With PBEsol+D3(BJ), we obtain for a neutral Ca-on-Se antisite (next to 3 Ca and 3 La) in Ca3La5Se8 (R-3m) (32-atom cell) a DOS near E_F (about ±0.4 eV) of 0.531 states/eV per atom.
With GGA-PBEsol, we obtain for a neutral vacancy on the germanium sublattice (V_Ge) (8-fold site) in Ge₃O₂Sc₄Y₂ (I4/mmm) (33-atom host supercell) a DOS near E_F (about ±0.4 eV) of 0.629 states/eV per atom.
Calculations on a substitutional phosphorus impurity at the tellurium site (P_Te) (site 1 of 2) in Mo₃NbSe₆Te₂ (P3m1) (1 of 8 replaced) with HSE yield a DOS near E_F (about ±0.4 eV) of 0.294 states/eV per atom.
With GGA-PBEsol, we obtain for Al₈Mn₄Y (I4/mmm) a DOS near E_F (about ±0.4 eV) of 0.690 states/eV per atom.
Calculations on a substitutional tantalum impurity at the titanium site (Ta_Ti) in Se₄TiZr (P2/m) (1 of 4 replaced) with LAK yield a DOS near E_F (about ±0.4 eV) of 0.326 states/eV per atom.
With r2SCAN+SOC, we obtain for Ag₂Au₇In₂ (C2/m) a DOS near E_F (about ±0.4 eV) of 0.301 states/eV per atom.
Calculations on O substituting for N (site 3 of 8) in TaNbN2 (P3m1) (3.12% O) with GGA-PBEsol yield a DOS near E_F (about ±0.4 eV) of 0.176 states/eV per atom.
With GGA-PBEsol, we obtain for Ge₂Mn₃Sn (P6/mmm) a DOS near E_F (about ±0.4 eV) of 0.619 states/eV per atom, a spin polarization around the Fermi energy of -5.40 % and a largest atomic spin magnetic moment of 1.995 μ_B.
With mBEEF, we obtain for RuTi₂ (Cmcm) a DOS near E_F (about ±0.4 eV) of 0.742 states/eV per atom.
Calculations on a substitutional chlorine impurity at the tellurium site (Cl_Te) in a sheet of PSc₂Te₂ (7.14% Cl substitution) with r²SCAN yield a DOS near E_F (about ±0.4 eV) of 0.395 states/eV per atom.
Calculations on a neutral vacancy on the titanium sublattice (V_Ti) in Cr₂Hf₂N₅Ti (R3̄m) (40-atom host supercell) with r2SCAN+rVV10 yield a DOS near E_F (about ±0.4 eV) of 0.244 states/eV per atom, a spin polarization around the Fermi energy of -11.56 % and a largest atomic spin magnetic moment of 2.482 μ_B.
Calculations on a substitutional sulfur impurity at the tellurium site (S_Te) in CrSc₆Te₂ (P6̄2m) (1 of 6 replaced) with r2SCAN+SOC yield a DOS near E_F (about ±0.4 eV) of 0.733 states/eV per atom.
Calculations on B₂Ti (P3̄m1) with optB86b-vdW yield a DOS near E_F (about ±0.4 eV) of 0.141 states/eV per atom.
With GGA-PBEsol, we obtain for AgInPdRh (F4̄3m) a DOS near E_F (about ±0.4 eV) of 0.345 states/eV per atom.
Calculations on a neutral vacancy on the aluminum sublattice (V_Al) in AlGaMg₆ (P4/mmm) (64-atom host supercell) with BEEF-vdW yield a DOS near E_F (about ±0.4 eV) of 0.388 states/eV per atom.
With r²SCAN, we obtain for CIn₂La₆ (Fm3̄m) a DOS near E_F (about ±0.4 eV) of 0.920 states/eV per atom.